Q: What does PBEsol on HSE06 geometries give for interstitial O in MgO in Fm-3m (charge +1, spin 1/2, about C2h symmetry, nucleus: Mg with 6 O at 1.97 to 2.12 Å, 2.12 Å from the atom with the most spin, mean of 2 alike)?
A: The quadrupole coupling eQVzz/h of ²⁵Mg is 2.10 MHz and the net spin on the atom (in its Voronoi cell) is 0.003 electrons.

Task: estimate the DFT-HSE06 result for Mg$_{\mathrm{Zn}}$-Va$_{\mathrm{Zn}}$ in ZnO (charge 0, spin 1, about C1 symmetry, nucleus: Mg with 4 O at 1.89 to 1.98 Å, part of the defect, 3.33 Å from the atom with the most spin).
Answer: quadrupole coupling eQVzz/h of ²⁵Mg -6.30 MHz, field-gradient asymmetry η 0.18 and net spin on the atom (in its Voronoi cell) -0.001 electrons

Task: estimate the DFT-HSE06 result for Mg$_{\mathrm{Si}}$-Va$_{\mathrm{Si}}$ in 4H-SiC (4H polytype, charge +1, spin 3/2, on the quasi-cubic site of Si and the quasi-cubic site of Si, about C1 symmetry, nucleus: Mg with 4 C at 2.10 to 2.49 Å, part of the defect, 3.6 Å from the atom with the most spin) (remark: a state with opposed spins is lower; the ground state is unsure).
Answer: quadrupole coupling eQVzz/h of ²⁵Mg -15.6 MHz, field-gradient asymmetry η 0.65, net spin on the atom (in its Voronoi cell) 0.051 electrons, net s spin on the atom (in its PAW sphere) -0.004 electrons, net p spin on the atom (in its PAW sphere) 0.016 electrons and net d spin on the atom (in its PAW sphere) 0.006 electrons

Task: estimate the r2SCAN on HSE06 geometries result for Mg on Hf's site next to a vacancy of O in monoclinic HfO2 in P21/c (charge +1, spin 1/2, on the O site with 3 Hf at a mean 2.08 Å, about C1 symmetry, nucleus: Mg with 6 O at 2.07 to 2.18 Å, part of the defect, 2.18 Å from the atom with the most spin) (remark: this charge is never the stable one).
Answer: quadrupole coupling eQVzz/h of ²⁵Mg -8.15 MHz and net spin on the atom (in its Voronoi cell) -0.004 electrons

Task: estimate the r2SCAN on HSE06 geometries result for Mg on Si's site next to N on O's site in alpha-quartz SiO2 in P3221 (charge +2, spin 1/2, about C1 symmetry, nucleus: Mg with 4 O at 1.82 to 2.14 Å, part of the defect, 2.88 Å from the atom with the most spin) (remark: the sign means little, as η is near 1).
Answer: quadrupole coupling eQVzz/h of ²⁵Mg 17.2 MHz

Q: What does DFT-HSE06 give for Mg$_{\mathrm{Zn}}$-O$_{\mathrm{i}}$ in InGaZnO$_{4}$ in P2/m (Ga and Zn ordered in rows, charge +1, spin 1/2, about Cs symmetry, nucleus: Mg with 6 O at 1.97 to 2.13 Å, part of the defect, 2.12 Å from the atom with the most spin)?
A: The quadrupole coupling eQVzz/h of ²⁵Mg is 4.75 MHz, the field-gradient asymmetry η is 0.83, the net spin on the atom (in its Voronoi cell) is -0.004 electrons, the net s spin on the atom (in its PAW sphere) is -0.001 electrons and the net p spin on the atom (in its PAW sphere) is -0.002 electrons.

Task: estimate the DFT-HSE06 result for Mg$_{\mathrm{Ga}}$-Va$_{\mathrm{Ga}}$ in GaN (charge -1, spin 3/2, about C1 symmetry, nucleus: Mg with 4 N at 2.01 to 2.06 Å, part of the defect, 2.01 Å from the atom with the most spin).
Answer: quadrupole coupling eQVzz/h of ²⁵Mg 4.65 MHz, field-gradient asymmetry η 0.26, net spin on the atom (in its Voronoi cell) 0.003 electrons, net s spin on the atom (in its PAW sphere) -0.002 electrons, net p spin on the atom (in its PAW sphere) -0.001 electrons and net d spin on the atom (in its PAW sphere) 0.001 electrons

Task: estimate the PBEsol on HSE06 geometries result for the point defect Mg$_{\mathrm{Ga}}$ in monoclinic Ga$_{2}$O$_{3}$ (charge 0, spin 1/2, on the Ga site with 6 O at a mean 2.00 Å, about C1 symmetry, nucleus: Mg with 6 O at 1.98 to 2.15 Å, part of the defect, 2.15 Å from the atom with the most spin).
Answer: quadrupole coupling eQVzz/h of ²⁵Mg 4.94 MHz and net spin on the atom (in its Voronoi cell) -0.003 electrons

Q: What does r2SCAN on HSE06 geometries give for the point defect Mg$_{\mathrm{Sn}}$ in rutile SnO$_{2}$ (charge -1, spin 1/2, about Cs symmetry, nucleus: Mg with 6 O at 2.02 to 2.20 Å, part of the defect, 2.2 Å from the atom with the most spin)?
A: The quadrupole coupling eQVzz/h of ²⁵Mg is 4.26 MHz and the net spin on the atom (in its Voronoi cell) is -0.005 electrons.

Task: estimate the DFT-HSE06 result for Mg on C's site in C in Fd-3m (charge -1, spin 1/2, about C3v symmetry, nucleus: Mg with 12 C at 1.83 to 2.57 Å, part of the defect, 1.88 Å from the atom with the most spin).
Answer: quadrupole coupling eQVzz/h of ²⁵Mg 31.0 MHz, field-gradient asymmetry η 0.00, net spin on the atom (in its Voronoi cell) 0.062 electrons, net s spin on the atom (in its PAW sphere) -0.004 electrons, net p spin on the atom (in its PAW sphere) 0.037 electrons and net d spin on the atom (in its PAW sphere) 0.019 electrons

Q: What does PBEsol on HSE06 geometries give for the point defect Mg$_{\mathrm{In}}$ in bixbyite In$_{2}$O$_{3}$ (charge 0, spin 1/2, on the In site with 6 O at a mean 2.19 Å, about C2 symmetry, nucleus: Mg with 6 O at 2.09 to 2.17 Å, part of the defect, 2.09 Å from the atom with the most spin) (remark: a lower, rearranged state exists; the sign means little, as η is near 1)?
A: The quadrupole coupling eQVzz/h of ²⁵Mg is 4.02 MHz.

Q: What does DFT-HSE06 give for Mg on Zr's site in monoclinic ZrO2 in P21/c (charge -1, spin 1/2, about C1 symmetry, nucleus: Mg with 6 O at 2.02 to 2.23 Å, part of the defect, 2.18 Å from the atom with the most spin) (remark: this charge is never the stable one)?
A: The quadrupole coupling eQVzz/h of ²⁵Mg is 5.03 MHz, the field-gradient asymmetry η is 0.21, the net spin on the atom (in its Voronoi cell) is -0.004 electrons, the net s spin on the atom (in its PAW sphere) is -0.001 electrons and the net p spin on the atom (in its PAW sphere) is -0.001 electrons.